At the DFT (r2SCAN) level, B2 Ir1 (Pmmn) shows an elastic stiffness C44 of 59.0 GPa, an elastic stiffness C55 of 73.5 GPa and an elastic stiffness C66 of 144 GPa.
According to DFT (r2SCAN), Ag1 Co1 Pd6 (P4/mmm) has an elastic stiffness C11 of 197 GPa, an elastic stiffness C12 of 155 GPa, an elastic stiffness C13 of 146 GPa, an elastic stiffness C33 of 205 GPa, an elastic stiffness C44 of 68.2 GPa and an elastic stiffness C66 of 79.3 GPa.
At the DFT (r2SCAN) level, Li2Ca2P6O18·8H2O (P-1) shows an elastic stiffness C24 of 3.4 GPa, an elastic stiffness C25 of 4.5 GPa, an elastic stiffness C26 of -12.8 GPa, an elastic stiffness C34 of 8.3 GPa, an elastic stiffness C35 of 1.1 GPa and an elastic stiffness C36 of 1.6 GPa.
At the DFT (r2SCAN) level, monoclinic ScOF shows an elastic stiffness C46 of -6.9 GPa.
At the DFT (r2SCAN) level, Cu2 Ni1 Sc4 Zn1 (R-3m) shows an elastic stiffness C11 of 162 GPa, an elastic stiffness C12 of 69.1 GPa, an elastic stiffness C13 of 57.2 GPa, an elastic stiffness C33 of 176 GPa, an elastic stiffness C44 of 42.7 GPa and an elastic stiffness C14 of -7.8 GPa.
According to r2SCAN+rVV10, Cu2U3O8(CO3)2(OH)2·4H2O (P-1) has an elastic stiffness C44 of 44.2 GPa, an elastic stiffness C55 of 24.5 GPa, an elastic stiffness C66 of 26.7 GPa, an elastic stiffness C14 of 17.2 GPa, an elastic stiffness C15 of 11.9 GPa and an elastic stiffness C16 of 5.1 GPa.
At the DFT (r2SCAN) level, B6 Fe2 Y5 (R-3m) shows an elastic stiffness C11 of 236 GPa, an elastic stiffness C12 of 29.4 GPa, an elastic stiffness C13 of 40.2 GPa, an elastic stiffness C33 of 106 GPa, an elastic stiffness C44 of 53.0 GPa and an elastic stiffness C14 of 0.4 GPa.
At the r2SCAN+rVV10 level, C3H3CsN2O3S (P21/c) shows an elastic stiffness C46 of 2.6 GPa.
According to r2SCAN+U, F5 O7 V4 (P1) has an elastic stiffness C24 of -2.3 GPa, an elastic stiffness C25 of 5.8 GPa, an elastic stiffness C26 of -3.4 GPa, an elastic stiffness C34 of -2.1 GPa, an elastic stiffness C35 of -2.3 GPa and an elastic stiffness C36 of 2.7 GPa.
According to r2SCAN+U+rVV10, Fe1 H10 N4 O8 S2 (P-1) has an elastic stiffness C44 of 10.7 GPa, an elastic stiffness C55 of 18.6 GPa, an elastic stiffness C66 of 32.7 GPa, an elastic stiffness C14 of -1.1 GPa, an elastic stiffness C15 of 2.4 GPa and an elastic stiffness C16 of -8.6 GPa.
At the DFT (r2SCAN) level, Ag1 Ca2 Zn7 (P-4m2) shows an elastic stiffness C11 of 72.0 GPa, an elastic stiffness C12 of 47.4 GPa, an elastic stiffness C13 of 61.8 GPa, an elastic stiffness C33 of 82.5 GPa, an elastic stiffness C44 of 25.9 GPa and an elastic stiffness C66 of 26.2 GPa.
According to DFT (r2SCAN), Ag1 Ca6 Zn5 (Cmmm) has an elastic stiffness C44 of 30.2 GPa, an elastic stiffness C55 of 30.6 GPa and an elastic stiffness C66 of 16.1 GPa.
At the DFT (r2SCAN) level, B4 Ir5 Sr2 (Fmmm) shows an elastic stiffness C44 of 100 GPa, an elastic stiffness C55 of 101 GPa and an elastic stiffness C66 of 94.9 GPa.
According to DFT (r2SCAN), Ag1 O13 Sb5 (Cmcm) has an elastic stiffness C44 of 47.9 GPa, an elastic stiffness C55 of 26.0 GPa and an elastic stiffness C66 of 41.5 GPa.
At the r2SCAN+rVV10 level, Au1 Sn1 Te1 (P213) shows an elastic stiffness C11 of 116 GPa, an elastic stiffness C12 of 53.5 GPa and an elastic stiffness C44 of 23.7 GPa.
According to DFT (r2SCAN), MgTiSiO5 (P1) has an elastic stiffness C24 of 26.2 GPa, an elastic stiffness C25 of 13.7 GPa, an elastic stiffness C26 of -48.8 GPa, an elastic stiffness C34 of 12.4 GPa, an elastic stiffness C35 of 23.5 GPa and an elastic stiffness C36 of -22.6 GPa.